First-principles data

Mg₂CdZnSe₄ (magnesium cadmium zinc selenide) (No. 121); r2SCAN+rVV10 and r2SCAN; maximum longitudinal piezoelectric stress coefficient: 0.23 C/m²; longitudinal piezoelectric d constant maximised over direction: 4.3 pC/N; largest shear component of the piezoelectric strain tensor: 7.7 pC/N; absolute value of the hydrostatic piezoelectric charge coefficient: 0.0 pC/N; maximum g33 over all directions: 58.8 mV m/N; largest electromechanical coupling k_t²: 0.8 %
S1 Se2 (No. 5); r2SCAN+rVV10 and r2SCAN; maximum longitudinal piezoelectric stress coefficient: 0.55 C/m²; longitudinal piezoelectric d constant maximised over direction: 67.7 pC/N; largest shear component of the piezoelectric strain tensor: 145 pC/N; absolute value of the hydrostatic piezoelectric charge coefficient: 15.5 pC/N; maximum g33 over all directions: 576 mV m/N; largest electromechanical coupling k_t²: 18.8 %
Ba1 Ge1 Ir1 O6 (No. 149); r2SCAN and HSE06; maximum longitudinal piezoelectric stress coefficient: 0.31 C/m²; longitudinal piezoelectric d constant maximised over direction: 3.0 pC/N; largest shear component of the piezoelectric strain tensor: 5.9 pC/N; absolute value of the hydrostatic piezoelectric charge coefficient: 0.0 pC/N; maximum g33 over all directions: 20.4 mV m/N; largest electromechanical coupling k_t²: 0.3 %
AgCd₂InS₄ (silver cadmium indium sulfide) (No. 8); r2SCAN+rVV10 and r2SCAN; maximum longitudinal piezoelectric stress coefficient: 0.51 C/m²; longitudinal piezoelectric d constant maximised over direction: 12.4 pC/N; largest shear component of the piezoelectric strain tensor: 20.6 pC/N; absolute value of the hydrostatic piezoelectric charge coefficient: 1.3 pC/N; maximum g33 over all directions: 123 mV m/N; largest electromechanical coupling k_t²: 3.1 %
RhTaO₄ (rhodium tantalum oxide) (No. 109); DFT-r2SCAN; maximum longitudinal piezoelectric stress coefficient: 0.73 C/m²; longitudinal piezoelectric d constant maximised over direction: 2.3 pC/N; largest shear component of the piezoelectric strain tensor: 5.1 pC/N; absolute value of the hydrostatic piezoelectric charge coefficient: 1.5 pC/N; maximum g33 over all directions: 13.0 mV m/N; largest electromechanical coupling k_t²: 0.8 %
Cr1 Ge1 O6 Pd1 (No. 102); r2SCAN and PBEsol+U; maximum longitudinal piezoelectric stress coefficient: 0.21 C/m²; longitudinal piezoelectric d constant maximised over direction: 0.6 pC/N; largest shear component of the piezoelectric strain tensor: 0.9 pC/N; absolute value of the hydrostatic piezoelectric charge coefficient: 0.1 pC/N; maximum g33 over all directions: 3.1 mV m/N; largest electromechanical coupling k_t²: 0.0 %
Ag2 Ga2 S3 Te1 (No. 5); DFT-r2SCAN; maximum longitudinal piezoelectric stress coefficient: 0.30 C/m²; longitudinal piezoelectric d constant maximised over direction: 6.1 pC/N; largest shear component of the piezoelectric strain tensor: 14.4 pC/N; absolute value of the hydrostatic piezoelectric charge coefficient: 1.8 pC/N; maximum g33 over all directions: 67.0 mV m/N; largest electromechanical coupling k_t²: 1.1 %
Cd1 Ge1 In2 N4 (No. 121); DFT-r2SCAN; maximum longitudinal piezoelectric stress coefficient: 0.71 C/m²; longitudinal piezoelectric d constant maximised over direction: 3.8 pC/N; largest shear component of the piezoelectric strain tensor: 6.9 pC/N; absolute value of the hydrostatic piezoelectric charge coefficient: 0.0 pC/N; maximum g33 over all directions: 31.9 mV m/N; largest electromechanical coupling k_t²: 1.6 %
ZrSnO₄ (zirconium tin oxide) (No. 119); DFT-r2SCAN; maximum longitudinal piezoelectric stress coefficient: 0.12 C/m²; longitudinal piezoelectric d constant maximised over direction: 0.6 pC/N; largest shear component of the piezoelectric strain tensor: 2.6 pC/N; absolute value of the hydrostatic piezoelectric charge coefficient: 0.0 pC/N; maximum g33 over all directions: 6.6 mV m/N; largest electromechanical coupling k_t²: 0.1 %
Ga1 La1 O1 S2 (No. 29); DFT-r2SCAN; maximum longitudinal piezoelectric stress coefficient: 0.12 C/m²; longitudinal piezoelectric d constant maximised over direction: 1.6 pC/N; largest shear component of the piezoelectric strain tensor: 3.4 pC/N; absolute value of the hydrostatic piezoelectric charge coefficient: 1.0 pC/N; maximum g33 over all directions: 13.4 mV m/N; largest electromechanical coupling k_t²: 0.1 %
Sr3CaNi2W2O12 (P1); r2SCAN+U and HSE06; maximum longitudinal piezoelectric stress coefficient: 0.22 C/m²; longitudinal piezoelectric d constant maximised over direction: 1.6 pC/N; largest shear component of the piezoelectric strain tensor: 3.6 pC/N; absolute value of the hydrostatic piezoelectric charge coefficient: 0.3 pC/N; maximum g33 over all directions: 10.4 mV m/N; largest electromechanical coupling k_t²: 0.1 %
Y₃GaS₆ (yttrium gallium sulfide) (No. 36); DFT-r2SCAN; maximum longitudinal piezoelectric stress coefficient: 0.11 C/m²; longitudinal piezoelectric d constant maximised over direction: 1.4 pC/N; largest shear component of the piezoelectric strain tensor: 2.9 pC/N; absolute value of the hydrostatic piezoelectric charge coefficient: 1.1 pC/N; maximum g33 over all directions: 12.6 mV m/N; largest electromechanical coupling k_t²: 0.1 %
2H-MoSeS (P63mc); r2SCAN+rVV10 and r2SCAN; maximum longitudinal piezoelectric stress coefficient: 0.27 C/m²; longitudinal piezoelectric d constant maximised over direction: 5.4 pC/N; largest shear component of the piezoelectric strain tensor: 3.9 pC/N; absolute value of the hydrostatic piezoelectric charge coefficient: 5.1 pC/N; maximum g33 over all directions: 92.3 mV m/N; largest electromechanical coupling k_t²: 2.4 %
RbCO2N5 (Cc); DFT-r2SCAN; maximum longitudinal piezoelectric stress coefficient: 0.07 C/m²; absolute value of the hydrostatic piezoelectric charge coefficient: 0.8 pC/N; largest electromechanical coupling k_t²: 0.4 %; max. e31,f (clamped film): 0.08 C/m²; maximum piezoelectric energy-harvesting figure of merit (FOM): 0.19 GPa
defect chalcopyrite CdAl2Se4 (I-4); r2SCAN+rVV10 and r2SCAN; maximum longitudinal piezoelectric stress coefficient: 0.25 C/m²; longitudinal piezoelectric d constant maximised over direction: 4.2 pC/N; largest shear component of the piezoelectric strain tensor: 8.3 pC/N; absolute value of the hydrostatic piezoelectric charge coefficient: 0.0 pC/N; maximum g33 over all directions: 55.3 mV m/N; largest electromechanical coupling k_t²: 1.0 %
Ca2Mo3O8 (P63mc); r2SCAN+U and HSE06; maximum longitudinal piezoelectric stress coefficient: 0.33 C/m²; longitudinal piezoelectric d constant maximised over direction: 5.3 pC/N; largest shear component of the piezoelectric strain tensor: 7.8 pC/N; absolute value of the hydrostatic piezoelectric charge coefficient: 1.7 pC/N; maximum g33 over all directions: 75.5 mV m/N; largest electromechanical coupling k_t²: 1.3 %